Ag₂Na₃Te₂I [R3̄m, No. 166] was studied in r²SCAN+rVV10, where its volume equals 27.8 Å³ per atom. Within DFT-PBE, Cs₆SnI₂ (cesium tin iodide) [P4/mnc, No. 128] is found to have a density of 2.57 g/cm³, an energy above competing phases of 165 meV/atom, a cohesive energy of 1.73 eV/atom and a states at Fermi level of 0.38 per eV per atom.